First-principles data

formula  space group  functional  result
Y5Sb4Te  No. 139  r²SCAN+rVV10  mean atoms-in-molecules (AIM) basin volume for Y 16.9 Å³; mean atoms-in-molecules (AIM) basin volume for Sb 42.3 Å³; mean atoms-in-molecules (AIM) basin volume for Te 40.8 Å³
Al (aluminum)  No. 213  r2SCAN  mean atoms-in-molecules (AIM) basin volume for Al 16.4 Å³
SrPtCuGe2  I-4m2  r2SCAN  mean atoms-in-molecules (AIM) basin volume for Sr 17.9 Å³; mean atoms-in-molecules (AIM) basin volume for Pt 23.9 Å³; mean atoms-in-molecules (AIM) basin volume for Cu 15.1 Å³; mean atoms-in-molecules (AIM) basin volume for Ge 19.7 Å³
CuCo8Sc3  No. 160  r2SCAN  mean atoms-in-molecules (AIM) basin volume for Sc 10.4 Å³; mean atoms-in-molecules (AIM) basin volume for Co 14.1 Å³; mean atoms-in-molecules (AIM) basin volume for Cu 14.2 Å³
Hf4Mg2CN  No. 164  r2SCAN  mean atoms-in-molecules (AIM) basin volume for Mg 9.9 Å³; mean atoms-in-molecules (AIM) basin volume for Hf 24.0 Å³; mean atoms-in-molecules (AIM) basin volume for C 14.1 Å³; mean atoms-in-molecules (AIM) basin volume for N 12.1 Å³
Y4As3Se  No. 139  r2SCAN  mean atoms-in-molecules (AIM) basin volume for Y 15.7 Å³; mean atoms-in-molecules (AIM) basin volume for As 33.8 Å³; mean atoms-in-molecules (AIM) basin volume for Se 31.7 Å³
Sn3InNi4Y2  No. 115  r2SCAN  mean atoms-in-molecules (AIM) basin volume for Y 16.7 Å³; mean atoms-in-molecules (AIM) basin volume for Ni 16.9 Å³; mean atoms-in-molecules (AIM) basin volume for In 20.6 Å³; mean atoms-in-molecules (AIM) basin volume for Sn 23.0 Å³
YScB2O6  No. 148  r2SCAN  mean atoms-in-molecules (AIM) basin volume for Y 12.5 Å³; mean atoms-in-molecules (AIM) basin volume for Sc 8.4 Å³; mean atoms-in-molecules (AIM) basin volume for B 1.5 Å³; mean atoms-in-molecules (AIM) basin volume for O 14.2 Å³
NbFeGa  Imma  r2SCAN  mean atoms-in-molecules (AIM) basin volume for Nb 15.8 Å³; mean atoms-in-molecules (AIM) basin volume for Fe 13.1 Å³; mean atoms-in-molecules (AIM) basin volume for Ga 14.3 Å³
W2MnRh9  P4/mmm  r2SCAN  mean atoms-in-molecules (AIM) basin volume for W 12.9 Å³; mean atoms-in-molecules (AIM) basin volume for Mn 10.4 Å³; mean atoms-in-molecules (AIM) basin volume for Rh 14.7 Å³
Ni3Sc2Si  No. 194  r2SCAN  mean atoms-in-molecules (AIM) basin volume for Sc 10.5 Å³; mean atoms-in-molecules (AIM) basin volume for Ni 14.9 Å³; mean atoms-in-molecules (AIM) basin volume for Si 15.9 Å³
InAu2Ba2  No. 65  r2SCAN  mean atoms-in-molecules (AIM) basin volume for Ba 28.2 Å³; mean atoms-in-molecules (AIM) basin volume for Au 30.9 Å³; mean atoms-in-molecules (AIM) basin volume for In 40.7 Å³
Rh3PtZn4  R-3m  r2SCAN  mean atoms-in-molecules (AIM) basin volume for Rh 16.1 Å³; mean atoms-in-molecules (AIM) basin volume for Pt 18.3 Å³; mean atoms-in-molecules (AIM) basin volume for Zn 10.3 Å³
AgMg4Ca5  No. 123  r2SCAN  mean atoms-in-molecules (AIM) basin volume for Ca 17.7 Å³; mean atoms-in-molecules (AIM) basin volume for Mg 42.6 Å³; mean atoms-in-molecules (AIM) basin volume for Ag 40.3 Å³
Sc4LaSe6  No. 63  r2SCAN  mean atoms-in-molecules (AIM) basin volume for La 21.4 Å³; mean atoms-in-molecules (AIM) basin volume for Sc 11.4 Å³; mean atoms-in-molecules (AIM) basin volume for Se 30.5 Å³
VAcCeN4  No. 63  r2SCAN  mean atoms-in-molecules (AIM) basin volume for Ce 17.1 Å³; mean atoms-in-molecules (AIM) basin volume for Ac 20.3 Å³; mean atoms-in-molecules (AIM) basin volume for V 7.0 Å³; mean atoms-in-molecules (AIM) basin volume for N 13.3 Å³